DFT results

TiSi₂ deposition by thermal ALD on (111)-oriented, silicon-terminated C54 TiSi₂ exposed to Ti(CH₃CH(CH₃)O)4 and then Si₂H₆ in each cycle (doses: 10 Pa for 2 s then 100 Pa for 10 s, with 5 s purges) was studied in a mean-field microkinetic model on rev-vdW-DF2 (worse than guessing on published processes) (remark: this model missed its lab check; the model has no sink for the precursor's carbon, so any that stays limits growth; saturation is unsure, as dense layers rebuild the surface; no growth of TiSi2, with solid SiC favoured; that may be false, as this functional puts deposition too far uphill; not yet steady), where its net Si loading per cycle at T = 100 °C equals 0.00 atoms/nm² and its net Ti loading per cycle at T = 100 °C equals 0.00 atoms/nm².